- NaLaRu2O6 (I-42m): DFT-PBE (remark: doubtful) electronic DOS in a window of about ±0.2 eV centered on the Fermi energy 0.415 states/eV per atom, spin polarization near EF -52.50 %
- CaGe2 (calcium germanide) (P6/mmm, no. 191): DFT-PBEsol electronic DOS in a window of about ±0.2 eV centered on the Fermi energy 0.387 states/eV per atom, mean Fermi speed 8.028 10⁵ m/s, relative energy vs. the P63mc polymorph 97.19 meV per atom
- Ni6In2BiSb (nickel indium bismuth antimonide) (Pmm2, no. 25), -1% biaxial strain parallel to (100): DFT (r2SCAN) electronic DOS in a window of about ±0.2 eV centered on the Fermi energy 0.542 states/eV per atom, strain energy 1.924 meV per atom, average of the two in-plane principal stresses (tension taken as positive) -2.010 GPa
- ordered ReS0.5Se1.5, two-dimensional structure: LDA (VWN) (remark: doubtful: the cells may differ in a second way, such as a distortion that only some of them made, so their differences needn't come from the stated change) electronic DOS in a window of about ±0.2 eV centered on the Fermi energy 0.268 states/eV per atom
- VSe2 (vanadium selenide), two-dimensional structure: DFT-PBE electronic DOS in a window of about ±0.2 eV centered on the Fermi energy 0.476 states/eV per atom, spin polarization near EF -9.78 %, mean 2D Young's modulus 65.33 N/m, largest local spin magnetic moment μ_spin 0.729 Bohr magnetons
- Ir2Pt2GeSi3 (Pm), +3% uniaxial strain along [100]: LAK electronic DOS in a window of about ±0.2 eV centered on the Fermi energy 0.159 states/eV per atom
- Ta2TiC3 (tantalum titanium carbide) (P-3m1, no. 164): DFT-PBE (remark: doubtful: the average over energy may be far from the value at the Fermi level itself, and can even change the other way) electronic DOS in a window of about ±0.2 eV centered on the Fermi energy 0.324 states/eV per atom
- γ-Cu3Sn (Fm-3m, no. 225): DFT-PBE electronic DOS in a window of about ±0.2 eV centered on the Fermi energy 0.219 states/eV per atom, mean Fermi speed 12.15 10⁵ m/s
- intermetallic TiIn (P4/mmm, no. 123): DFT (r2SCAN) electronic DOS in a window of about ±0.2 eV centered on the Fermi energy 0.712 states/eV per atom, mean Fermi speed 4.020 10⁵ m/s, total energy with respect to the CuPt structure type -188.0 meV per atom
- HfTiN2 (R3m): r²SCAN+rVV10 electronic DOS in a window of about ±0.2 eV centered on the Fermi energy 0.344 states/eV per atom, mean Fermi speed 5.219 10⁵ m/s
- Bi2O2Te (I4/mmm, no. 139): revTPSS electronic DOS in a window of about ±0.2 eV centered on the Fermi energy 0.047 states/eV per atom
- PbZnSTe (P4/mmm, no. 123), at 1.5 GPa: LDA+SOC electronic DOS in a window of about ±0.2 eV centered on the Fermi energy 0.362 states/eV per atom, mean Fermi speed 5.357 10⁵ m/s
- TaPtSe4 (tantalum platinum selenide) (P2/m, no. 10), at 6 GPa: PBE+D3(BJ) electronic DOS in a window of about ±0.2 eV centered on the Fermi energy 0.587 states/eV per atom
- NiAs-type AlAs (P6_3/mmc, no. 194): MS2 electronic DOS in a window of about ±0.2 eV centered on the Fermi energy 0.149 states/eV per atom
- Ga4NPAs2 (Pmm2, no. 25): r²SCAN+rVV10 electronic DOS in a window of about ±0.2 eV centered on the Fermi energy 0.164 states/eV per atom
- Fe2CoNiB2 (iron cobalt nickel boride) (Fmm2, no. 42), +0.75% biaxial strain parallel to (001): DFT (LDA) electronic DOS in a window of about ±0.2 eV centered on the Fermi energy 1.108 states/eV per atom, spin polarization near EF -30.81 %, largest local spin magnetic moment μ_spin 1.362 Bohr magnetons, strain energy 0.879 meV per atom, average of the two in-plane principal stresses (tension taken as positive) 2.762 GPa
- intermetallic Mn6PtNi (P4/mmm, no. 123): DFT-PBEsol electronic DOS in a window of about ±0.2 eV centered on the Fermi energy 1.263 states/eV per atom, spin polarization near EF 9.09 %, largest local spin magnetic moment μ_spin 1.300 Bohr magnetons
- intermetallic LaPt5 (P6/mmm, no. 191), uniaxial strain ε = +1.6% along [1-100]: DFT (r2SCAN) (remark: doubtful) electronic DOS in a window of about ±0.2 eV centered on the Fermi energy 0.700 states/eV per atom
- Co4HfNbSi4 (cobalt hafnium niobium silicide) (Cmmm, no. 65), +2.4% biaxial strain parallel to (010): DFT (LDA) electronic DOS in a window of about ±0.2 eV centered on the Fermi energy 0.593 states/eV per atom, strain energy 16.53 meV per atom, average of the two in-plane principal stresses (tension taken as positive) 8.150 GPa
- intermetallic Ni3Fe (R-3m, no. 166), +2% biaxial strain parallel to (0001): DFT-PBE electronic DOS in a window of about ±0.2 eV centered on the Fermi energy 1.223 states/eV per atom, mean Fermi speed 2.658 10⁵ m/s, spin polarization near EF -70.27 %, largest local spin magnetic moment μ_spin 2.538 Bohr magnetons; vs lab value: unstrained Ni3Fe (phase not stated): ordered moment 2.97 μB (for Fe, ordered alloy, order about 0.9 assumed, neutron diffraction)
- cubic ReO3, uniaxial strain ε = -1% along [001]: DFT (r2SCAN) (remark: doubtful) electronic DOS in a window of about ±0.2 eV centered on the Fermi energy 0.215 states/eV per atom
- ordered In0.5Ga0.5Sb0.5As0.5 (R3m, no. 160): DFT-PBEsol electronic DOS in a window of about ±0.2 eV centered on the Fermi energy 0.110 states/eV per atom
- Co3PdGeSi3 (R3, no. 146): DFT-PBE electronic DOS in a window of about ±0.2 eV centered on the Fermi energy 0.443 states/eV per atom
- LiLaSnP2 (lithium lanthanum tin phosphide) (Pmmm, no. 47): DFT-PBE electronic DOS in a window of about ±0.2 eV centered on the Fermi energy 0.302 states/eV per atom